Tm4Mn4Sn7 (I4/mmm) was studied in r2SCAN, where its bulk modulus equals 71 GPa.

Within r2SCAN, HfTaRe (Imma) is found to have a shear modulus of 96 GPa and a Young's modulus of 251 GPa.

Cs2Pt3S4 (Fmmm) was studied in derived from r²SCAN and from the RPA on formation and cohesion (on r²SCAN's orbitals), where its excess of the RPA's formation energy over the functional's equals 0.075 eV per atom.

Sr3RhSn3 (Imm2) was studied in r2SCAN, where its bulk modulus equals 41 GPa.

Within r2SCAN, SrAl2Se4 (Fddd) is found to have a bulk modulus of 37 GPa.

HoCd4(121) (Imma) was studied in r2SCAN, where its surface energy equals 0.79 J/m².

Within r²SCAN+U, Na8Ti5O14 (P-1) is found to have a density of 3.41 g/cm³ and an energy above competing phases of -7 meV/atom.

Within r2SCAN, YAl3N4 (Pmn21) is found to have a formation energy of -1.58 eV per atom.

Within r2SCAN, CaGa3 (Pm-3m) is found to have a bulk modulus of 50 GPa.

Sr2BiRuO6 (C2/m) was studied in PBEsol+DMFT at 600 K, paramagnetic, where its instantaneous local moment by DMFT equals 2.773 μB, its lasting local moment by DMFT equals 2.47 μB and its paramagnet's gap by DMFT equals 0.8 eV.

Within r2SCAN, VRu3 (P63/mmc) is found to have a largest atomic moment of 0.52 μB, a magnetisation of 0.07 T, a size of the spin polarisation at Fermi level of 12 % and a lead of parallel spins over the best other order of 8 meV per magnetic atom.

Within r²SCAN+rVV10, AgSb4Se7 (P-3m1) is found to have a magnetic moment of 0.00 μB per atom.